Compound, System, Method, Result
gaseous SiFBr3, name: tribromofluorosilane, ωB97M-V//ωB97X-D3(BJ), Br(4p) character of the attached electron's orbital at the anion's equilibrium geometry 46 %; Si(3s) character of the attached electron's orbital at the anion's equilibrium geometry 30 %; Si(3p) character of the attached electron's orbital at the anion's equilibrium geometry 17 %; share of the attached electron's orbital in the relaxed anion not accounted for by the isolated atoms' occupied shells 4 %; r.m.s. radius of the attached electron's orbital in the geometry-optimised anion 2.3 Å
gaseous SiHFBr2, name: dibromofluorosilane, ωB97M-V//ωB97X-D3(BJ), Br(4p) character of the attached electron's orbital at the anion's equilibrium geometry 36 %; Si(3p) character of the attached electron's orbital at the anion's equilibrium geometry 30 %; Si(3s) character of the attached electron's orbital at the anion's equilibrium geometry 23 %; share of the attached electron's orbital in the relaxed anion not accounted for by the isolated atoms' occupied shells 4 %; r.m.s. radius of the attached electron's orbital in the geometry-optimised anion 2.2 Å
gaseous SiBr3, name: tribromosilyl radical, ωB97M-V//ωB97X-D3(BJ), Br(4p) character of the attached electron's orbital at the anion's equilibrium geometry 44 %; Si(3s) character of the attached electron's orbital at the anion's equilibrium geometry 28 %; Si(3p) character of the attached electron's orbital at the anion's equilibrium geometry 26 %; r.m.s. radius of the attached electron's orbital in the geometry-optimised anion 2.2 Å
gaseous SeBr4, name: selenium tetrabromide, ωB97M-V//ωB97X-D3(BJ), Br(4p) character of the attached electron's orbital at the anion's equilibrium geometry 60 %; Se(4p) character of the attached electron's orbital at the anion's equilibrium geometry 33 %; Se(4s) character of the attached electron's orbital at the anion's equilibrium geometry 5 %; r.m.s. radius of the attached electron's orbital in the geometry-optimised anion 2.4 Å
gaseous SnBr3I, name: tribromoiodotin, ωB97M-V//ωB97X-D3(BJ), Br(4p) character of the attached electron's orbital at the anion's equilibrium geometry 33 %; Sn(5s) character of the attached electron's orbital at the anion's equilibrium geometry 32 %; I(5p) character of the attached electron's orbital at the anion's equilibrium geometry 26 %; Sn(5p) character of the attached electron's orbital at the anion's equilibrium geometry 6 %; r.m.s. radius of the attached electron's orbital in the geometry-optimised anion 2.7 Å
gaseous SeO2Br2, name: dibromodioxoselenium, ωB97M-V//ωB97X-D3(BJ), Br(4p) character of the attached electron's orbital at the anion's equilibrium geometry 55 %; O(2p) character of the attached electron's orbital at the anion's equilibrium geometry 20 %; Se(4s) character of the attached electron's orbital at the anion's equilibrium geometry 14 %; Se(4p) character of the attached electron's orbital at the anion's equilibrium geometry 8 %; r.m.s. radius of the attached electron's orbital in the geometry-optimised anion 2.4 Å
gaseous GeBr3, name: tribromogermyl radical, ωB97M-V//ωB97X-D3(BJ), Br(4p) character of the attached electron's orbital at the anion's equilibrium geometry 56 %; Ge(4s) character of the attached electron's orbital at the anion's equilibrium geometry 23 %; Ge(4p) character of the attached electron's orbital at the anion's equilibrium geometry 20 %; r.m.s. radius of the attached electron's orbital in the geometry-optimised anion 2.3 Å
gaseous GeClBr2, name: dibromochlorogermyl radical, ωB97M-V//ωB97X-D3(BJ), Br(4p) character of the attached electron's orbital at the anion's equilibrium geometry 41 %; Ge(4s) character of the attached electron's orbital at the anion's equilibrium geometry 24 %; Ge(4p) character of the attached electron's orbital at the anion's equilibrium geometry 20 %; Cl(3p) character of the attached electron's orbital at the anion's equilibrium geometry 13 %; r.m.s. radius of the attached electron's orbital in the geometry-optimised anion 2.3 Å
gaseous AsOBr2, name: dibromooxoarsenic, ωB97M-V//ωB97X-D3(BJ), Br(4p) character of the attached electron's orbital at the anion's equilibrium geometry 39 %; O(2p) character of the attached electron's orbital at the anion's equilibrium geometry 38 %; As(4s) character of the attached electron's orbital at the anion's equilibrium geometry 11 %; As(4p) character of the attached electron's orbital at the anion's equilibrium geometry 10 %; r.m.s. radius of the attached electron's orbital in the geometry-optimised anion 2.2 Å
gaseous CFClBr2, name: dibromochlorofluoromethane, ωB97M-V//ωB97X-D3(BJ), Br(4p) character of the attached electron's orbital at the anion's equilibrium geometry 46 %; C(2p) character of the attached electron's orbital at the anion's equilibrium geometry 22 %; C(2s) character of the attached electron's orbital at the anion's equilibrium geometry 16 %; Cl(3p) character of the attached electron's orbital at the anion's equilibrium geometry 7 %; share of the attached electron's orbital in the relaxed anion not accounted for by the isolated atoms' occupied shells 4 %; r.m.s. radius of the attached electron's orbital in the geometry-optimised anion 2.1 Å
gaseous BrF, name: bromine monofluoride, ωB97M-V//ωB97X-D3(BJ), Br(4p) character of the attached electron's orbital at the anion's equilibrium geometry 86 %; F(2p) character of the attached electron's orbital at the anion's equilibrium geometry 11 %; r.m.s. radius of the attached electron's orbital in the geometry-optimised anion 1.5 Å
gaseous AuBr3, name: gold tribromide, ωB97M-V//ωB97X-D3(BJ), Br(4p) character of the attached electron's orbital at the anion's equilibrium geometry 66 %; Au(5d) character of the attached electron's orbital at the anion's equilibrium geometry 26 %; Au(6s) character of the attached electron's orbital at the anion's equilibrium geometry 5 %; r.m.s. radius of the attached electron's orbital in the geometry-optimised anion 2.3 Å